r2SCAN gives pyrite-type platinum diarsenide a single-crystal elastic constant C33 of 335 GPa, a single-crystal elastic constant C44 of 81.0 GPa and a single-crystal elastic constant C66 of 81.0 GPa.
r2SCAN gives monoclinic cesium dihydrogen phosphate [No. 11] a single-crystal elastic constant C33 of 38.1 GPa, a single-crystal elastic constant C44 of 10.6 GPa and a single-crystal elastic constant C66 of 9.2 GPa.
AM05 predicts that vaesite (nickel disulfide) has a single-crystal elastic constant C33 of 168 GPa, a single-crystal elastic constant C44 of 57.6 GPa and a single-crystal elastic constant C66 of 57.6 GPa.
r²SCANh gives rock-salt SrTe [Fm-3m] a single-crystal elastic constant C33 of 82.5 GPa, a single-crystal elastic constant C44 of 16.6 GPa and a single-crystal elastic constant C66 of 16.6 GPa.
revPBE predicts that chrysoberyl (beryllium aluminate) has a single-crystal elastic constant C33 of 467 GPa, a single-crystal elastic constant C44 of 130 GPa and a single-crystal elastic constant C66 of 123 GPa.
LDA predicts that W [Im-3m] has a single-crystal elastic constant C33 of 574 GPa, a single-crystal elastic constant C44 of 151 GPa and a single-crystal elastic constant C66 of 151 GPa. As measured, W (Im-3m) has a C44 of 160 GPa (bcc).
r²SCAN0 predicts that monoclinic zirconia has a single-crystal elastic constant C33 of 267 GPa, a single-crystal elastic constant C44 of 95.8 GPa and a single-crystal elastic constant C66 of 138 GPa.
HSEsol gives PrAlO3 [R-3c] a single-crystal elastic constant C33 of 447 GPa, a single-crystal elastic constant C44 of 135 GPa and a single-crystal elastic constant C66 of 116 GPa.
HSE06+D3 predicts that Cd<sub>2</sub>SiO<sub>4</sub> (cadmium orthosilicate) [No. 70] has a single-crystal elastic constant C33 of 303 GPa, a single-crystal elastic constant C44 of 24.6 GPa and a single-crystal elastic constant C66 of 43.7 GPa.
LDA gives L12 NbRh<sub>3</sub> a single-crystal elastic constant C33 of 474 GPa, a single-crystal elastic constant C44 of 211 GPa and a single-crystal elastic constant C66 of 211 GPa.
r²SCANh predicts that Re<sub>2</sub>P [No. 62] has a single-crystal elastic constant C33 of 549 GPa, a single-crystal elastic constant C44 of 236 GPa and a single-crystal elastic constant C66 of 202 GPa.
revTPSS gives scheelite-type barium tungstate [No. 88] a single-crystal elastic constant C33 of 77.8 GPa, a single-crystal elastic constant C44 of 25.7 GPa and a single-crystal elastic constant C66 of 33.2 GPa.